First-principles data

Q: What does a learned potential, on slabs that it relaxed and DFT didn't give for Cu3In3Al2As2Se6 in I-43m, #217?
A: The mean surface energy of the equilibrium shape, from slabs that a learned potential relaxed and DFT didn't is 0.60 J/m², the share of the equilibrium shape on its main form of face, from slabs that a learned potential relaxed and DFT didn't is 100 %, the flatness of the equilibrium shape, from slabs that a learned potential relaxed and DFT didn't is 1, the elongation of the equilibrium shape, from slabs that a learned potential relaxed and DFT didn't is 1 and the sphericity of the equilibrium shape, from slabs that a learned potential relaxed and DFT didn't is 0.90.

Task: estimate the a learned potential, on slabs that it relaxed and DFT didn't result for NbN in P-62m.
Answer: mean surface energy of the equilibrium shape, from slabs that a learned potential relaxed and DFT didn't 3.07 J/m², share of the equilibrium shape on its main form of face, from slabs that a learned potential relaxed and DFT didn't 45 %, flatness of the equilibrium shape, from slabs that a learned potential relaxed and DFT didn't 1.2, elongation of the equilibrium shape, from slabs that a learned potential relaxed and DFT didn't 1 and sphericity of the equilibrium shape, from slabs that a learned potential relaxed and DFT didn't 0.96

Task: estimate the a learned potential, on slabs that it relaxed and DFT didn't result for delafossite AgNiO2 in R-3m, #166.
Answer: mean surface energy of the equilibrium shape, from slabs that a learned potential relaxed and DFT didn't 0.93 J/m², share of the equilibrium shape on its main form of face, from slabs that a learned potential relaxed and DFT didn't 77 %, flatness of the equilibrium shape, from slabs that a learned potential relaxed and DFT didn't 1, elongation of the equilibrium shape, from slabs that a learned potential relaxed and DFT didn't 1.6 and sphericity of the equilibrium shape, from slabs that a learned potential relaxed and DFT didn't 0.84

Q: What does a learned potential, on slabs that it relaxed and DFT didn't give for Sn6Nb5S16 in Cm, #8?
A: The mean surface energy of the equilibrium shape, from slabs that a learned potential relaxed and DFT didn't is 0.55 J/m², the share of the equilibrium shape on its main form of face, from slabs that a learned potential relaxed and DFT didn't is 45 %, the flatness of the equilibrium shape, from slabs that a learned potential relaxed and DFT didn't is 2.32, the elongation of the equilibrium shape, from slabs that a learned potential relaxed and DFT didn't is 1.1 and the sphericity of the equilibrium shape, from slabs that a learned potential relaxed and DFT didn't is 0.82.

Q: What does a learned potential, on slabs that it relaxed and DFT didn't give for Zr2O3 in P-4m2, #115?
A: The mean surface energy of the equilibrium shape, from slabs that a learned potential relaxed and DFT didn't is 1.95 J/m², the share of the equilibrium shape on its main form of face, from slabs that a learned potential relaxed and DFT didn't is 39 %, the flatness of the equilibrium shape, from slabs that a learned potential relaxed and DFT didn't is 1.11, the elongation of the equilibrium shape, from slabs that a learned potential relaxed and DFT didn't is 1 and the sphericity of the equilibrium shape, from slabs that a learned potential relaxed and DFT didn't is 0.95.

Q: What does a learned potential, on slabs that it relaxed and DFT didn't give for K2Si2O5 in I4/m, #87?
A: The mean surface energy of the equilibrium shape, from slabs that a learned potential relaxed and DFT didn't is 0.46 J/m², the share of the equilibrium shape on its main form of face, from slabs that a learned potential relaxed and DFT didn't is 73 %, the flatness of the equilibrium shape, from slabs that a learned potential relaxed and DFT didn't is 1, the elongation of the equilibrium shape, from slabs that a learned potential relaxed and DFT didn't is 2.37 and the sphericity of the equilibrium shape, from slabs that a learned potential relaxed and DFT didn't is 0.80.

Q: What does a learned potential, on slabs that it relaxed and DFT didn't give for HfTaC2 in R-3m, #166?
A: The mean surface energy of the equilibrium shape, from slabs that a learned potential relaxed and DFT didn't is 2.10 J/m², the share of the equilibrium shape on its main form of face, from slabs that a learned potential relaxed and DFT didn't is 100 %, the flatness of the equilibrium shape, from slabs that a learned potential relaxed and DFT didn't is 1, the elongation of the equilibrium shape, from slabs that a learned potential relaxed and DFT didn't is 1 and the sphericity of the equilibrium shape, from slabs that a learned potential relaxed and DFT didn't is 0.81.

Q: What does a learned potential, on slabs that it relaxed and DFT didn't give for Bi2MgO6 in I4/m?
A: The mean surface energy of the equilibrium shape, from slabs that a learned potential relaxed and DFT didn't is 0.76 J/m², the share of the equilibrium shape on its main form of face, from slabs that a learned potential relaxed and DFT didn't is 51 %, the flatness of the equilibrium shape, from slabs that a learned potential relaxed and DFT didn't is 1, the elongation of the equilibrium shape, from slabs that a learned potential relaxed and DFT didn't is 1.42 and the sphericity of the equilibrium shape, from slabs that a learned potential relaxed and DFT didn't is 0.90.

Q: What does a learned potential, on slabs that it relaxed and DFT didn't give for Hf3InB4 in P-6m2?
A: The mean surface energy of the equilibrium shape, from slabs that a learned potential relaxed and DFT didn't is 2.56 J/m², the share of the equilibrium shape on its main form of face, from slabs that a learned potential relaxed and DFT didn't is 38 %, the flatness of the equilibrium shape, from slabs that a learned potential relaxed and DFT didn't is 1.33, the elongation of the equilibrium shape, from slabs that a learned potential relaxed and DFT didn't is 1 and the sphericity of the equilibrium shape, from slabs that a learned potential relaxed and DFT didn't is 0.94.

Task: estimate the a learned potential, on slabs that it relaxed and DFT didn't result for Zr5Cd4PbB8 in P-6m2, #187.
Answer: mean surface energy of the equilibrium shape, from slabs that a learned potential relaxed and DFT didn't 1.03 J/m², share of the equilibrium shape on its main form of face, from slabs that a learned potential relaxed and DFT didn't 69 %, flatness of the equilibrium shape, from slabs that a learned potential relaxed and DFT didn't 4.19, elongation of the equilibrium shape, from slabs that a learned potential relaxed and DFT didn't 1 and sphericity of the equilibrium shape, from slabs that a learned potential relaxed and DFT didn't 0.67

Q: What does a learned potential, on slabs that it relaxed and DFT didn't give for CrSb2O6 in C2/c, #15?
A: The mean surface energy of the equilibrium shape, from slabs that a learned potential relaxed and DFT didn't is 1.29 J/m², the share of the equilibrium shape on its main form of face, from slabs that a learned potential relaxed and DFT didn't is 37 %, the flatness of the equilibrium shape, from slabs that a learned potential relaxed and DFT didn't is 1.4, the elongation of the equilibrium shape, from slabs that a learned potential relaxed and DFT didn't is 1.15 and the sphericity of the equilibrium shape, from slabs that a learned potential relaxed and DFT didn't is 0.89.

Q: What does a learned potential, on slabs that it relaxed and DFT didn't give for KTi3Sb4Te in P6/mmm, #191?
A: The mean surface energy of the equilibrium shape, from slabs that a learned potential relaxed and DFT didn't is 0.45 J/m², the share of the equilibrium shape on its main form of face, from slabs that a learned potential relaxed and DFT didn't is 53 %, the flatness of the equilibrium shape, from slabs that a learned potential relaxed and DFT didn't is 2.88, the elongation of the equilibrium shape, from slabs that a learned potential relaxed and DFT didn't is 1 and the sphericity of the equilibrium shape, from slabs that a learned potential relaxed and DFT didn't is 0.78.

Task: estimate the a learned potential, on slabs that it relaxed and DFT didn't result for Nb2O5 in Pmmn.
Answer: mean surface energy of the equilibrium shape, from slabs that a learned potential relaxed and DFT didn't 0.91 J/m², share of the equilibrium shape on its main form of face, from slabs that a learned potential relaxed and DFT didn't 27 %, flatness of the equilibrium shape, from slabs that a learned potential relaxed and DFT didn't 1.11, elongation of the equilibrium shape, from slabs that a learned potential relaxed and DFT didn't 1.29 and sphericity of the equilibrium shape, from slabs that a learned potential relaxed and DFT didn't 0.91

Q: What does a learned potential, on slabs that it relaxed and DFT didn't give for ilmenite-type NiTiO3?
A: The mean surface energy of the equilibrium shape, from slabs that a learned potential relaxed and DFT didn't is 1.41 J/m², the share of the equilibrium shape on its main form of face, from slabs that a learned potential relaxed and DFT didn't is 34 %, the flatness of the equilibrium shape, from slabs that a learned potential relaxed and DFT didn't is 1.36, the elongation of the equilibrium shape, from slabs that a learned potential relaxed and DFT didn't is 1 and the sphericity of the equilibrium shape, from slabs that a learned potential relaxed and DFT didn't is 0.94.

Q: What does a learned potential, on slabs that it relaxed and DFT didn't give for wurtzite InP?
A: The mean surface energy of the equilibrium shape, from slabs that a learned potential relaxed and DFT didn't is 0.88 J/m², the share of the equilibrium shape on its main form of face, from slabs that a learned potential relaxed and DFT didn't is 40 %, the flatness of the equilibrium shape, from slabs that a learned potential relaxed and DFT didn't is 1, the elongation of the equilibrium shape, from slabs that a learned potential relaxed and DFT didn't is 1.34 and the sphericity of the equilibrium shape, from slabs that a learned potential relaxed and DFT didn't is 0.93.

Q: What does a learned potential, on slabs that it relaxed and DFT didn't give for NaY2TiO5Cl in P4/nmm, #129?
A: The mean surface energy of the equilibrium shape, from slabs that a learned potential relaxed and DFT didn't is 0.48 J/m², the share of the equilibrium shape on its main form of face, from slabs that a learned potential relaxed and DFT didn't is 65 %, the flatness of the equilibrium shape, from slabs that a learned potential relaxed and DFT didn't is 4.48, the elongation of the equilibrium shape, from slabs that a learned potential relaxed and DFT didn't is 1 and the sphericity of the equilibrium shape, from slabs that a learned potential relaxed and DFT didn't is 0.64.